Simulation summary

Calculations on the Sn_Hf–C_O center in baddeleyite-type hafnium dioxide (q = +4, 3-coordinate O site, point group C1) with PBEsol at r²SCAN's lattice yield an interatomic distance d_C–O from the defect C, averaged over 3 adjacent O atoms of 1.294 angstrom.
Calculations on a free-standing (110) slab of monoclinic (P21/c) Hf0.5Zr0.5O2 with 8 cation layers (alternating Hf/Zr layers, coverage of 3 H2O per 38 Å² surface cell on each side) with r²SCAN+rVV10 (remark: not checked against measurements) yield a formation energy relative to monoclinic P21/c bulk and gas-phase H2O at 0 K of -81.8 meV per cation and a ΔE_bulk of the parent phase relative to the m-phase (P21/c) of 0.4 meV per cation.
With HSE06 on r²SCAN+rVV10 geometries, we obtain for wurtzite AlN with Sc on 8.33% of the cation sites ((0001) film at 0% biaxial strain, one quasi-random Al44Sc4N48 cell, lowest unconstrained path found for polarization reversal in 48 formula units) (remark: not checked against measurements) a barrier height for polarization switching of 80.4 meV per formula unit.
With HSE06 on r²SCAN+rVV10 geometries, we obtain for a 3-layer stack of GaS in AbbA BccB AbbA stacking (registry given bottom first, anions in caps) (remark: not checked against measurements) a calculated band gap of 2.67 eV.